When Ru2Ge3 (P-4c2) is measured, the band gap is 0.34 eV (tetragonal high-temperature phase, high-temperature phase, gap derived from resistivity, resistivity vs temperature). At the G0W0 with spin-orbit coupling level, Ru2Ge3 [P-4c2] shows a calculated band gap of 0.80 eV.

According to HSE06, triclinic Bi15Nb16O64Sc [P1] has a calculated band gap of 3.82 eV.

At the r2SCAN+rVV10 level, BaO3 [Aea2] shows a calculated band gap of 3.04 eV.

At the r2SCAN+rVV10 level, monoclinic BiSc6Se5 [C2/m] shows a calculated band gap of 0.00 eV.